First-principles data

r2SCAN with semicore states gives a Ga atom (bonded to 5 O at 1.89 to 2.10 Å) in amorphous InGaZnO4 (cooled at 3 K/ps) (defect-free, quenched sample 1) (remark: such values missed their lab check; a learned potential made the glass) a C_Q(⁷¹Ga) of -12.3 MHz. harmonic transition-state theory on RPBE//rev-vdW-DF2 gives the reaction Ta(NH2)(HI)* → Ta(NH2)* + HI* on N-terminated ε-TaN(10-11) a 200 °C forward rate constant, log10(k/s⁻¹) of 11.1, a 300 °C forward rate constant, log10(k/s⁻¹) of 11.6, a 400 °C forward rate constant, log10(k/s⁻¹) of 11.9 and a log10 of the reverse rate constant in s⁻¹ at 300 °C, per site at unit coverages of 10.9. r2SCAN+rVV10 gives the reaction Ge2H6(g) + Cl* → GeH3* + GeH3Cl(g) (exchange with a surface group; the two bonds swap partners) at a surface Si atom on Si(001)-(2×1)-Cl surface (2.36 nm² slab cell) (remark: other bonds change too; the product isn't quite the equation's) a change in zero-point energy from the separated reactants to the separated products of -0.05 eV. PBEsol + Boltzmann transport with a constant mean free path gives Ta<sub>2</sub>CrB<sub>2</sub> (P4/mbm) (DFT-r2SCAN optimised crystal structure) (remark: the same calculation in r2SCAN missed its lab check) a Hall carrier density at 295 K from the absolute value of the average Hall coefficient of 3.62 ×10²² cm⁻³ and a Hall mobility μ<sub>H</sub> at 295 K per nanometer of mean free path of 0.650 cm² V⁻¹ s⁻¹. DFT-PBEsol gives interstitial F in cubic Y2O3 (Ia-3) (in the lowest form on its migration path) (remark: a rival form or path lies close; not checked against measurements) a charge-state -1 relaxation volume, Fermi level pinned to the valence band edge of 5.7 Å³ and a ΔV<sub>rel</sub> (q = -1, E<sub>F</sub> = E<sub>C</sub>) of 1.6 Å³. DFT-r2SCAN gives InP (F-43m) ([100] tensile test at a constant confining pressure of 8 GPa, other stresses relaxed, stress and strain measured from the hydrostatically compressed state) (remark: past the first instability in r2SCAN) a transverse strain ε<sub>⊥</sub> orthogonal to [010] and the load under an applied tensile strain of 20% of -6.6 %, a transverse strain ε<sub>⊥</sub> orthogonal to [010] and the load under an applied tensile strain of 22.5% of -7.1 %, a transverse strain ε<sub>⊥</sub> orthogonal to [010] and the load under an applied tensile strain of 25% of -7.7 %, a transverse strain ε<sub>⊥</sub> orthogonal to [010] and the load under an applied tensile strain of 27.5% of -8.3 %, a transverse strain ε<sub>⊥</sub> orthogonal to [010] and the load under an applied tensile strain of 30% of -9.1 % and a transverse strain ε<sub>⊥</sub> orthogonal to [010] and the load under an applied tensile strain of 32.5% of -10.1 %. ωB97M-V/SMD//B3LYP-D4 predicts that the third transition state in the aqueous cleavage of the Si-O bond of Si(OSiH3)2(OH)-OSiH3 (a cluster model of SiO2) by acid hydrolysis with H3O⁺ (3 further explicit waters, etchant at 1 mol/L, associative path; at this point: Si-O breaks and H transfer) has a Wiberg bond order (WBO) of the silicon–oxygen bond to the leaving group of 0.34, a partial charge on the central Si from IAO population analysis of 1.90 e and a partial charge on the leaving oxygen from intrinsic atomic orbital analysis of -0.84 e. DFT (LDA) predicts that monoclinic ZrO<sub>2</sub>, space group P21/c, with Si on 6.25% and Ti on 6.25% of cation sites (fully relaxed, single Zr<sub>28</sub>Si<sub>2</sub>Ti<sub>2</sub>O<sub>64</sub> SQS) (remark: not checked against measurements; the monoclinic phase is strongly distorted) has a shortest pseudocubic lattice parameter of 5.054 Å, an intermediate axis length of the pseudocubic unit cell of 5.071 Å and a largest of the three pseudocubic cell lengths of 5.274 Å.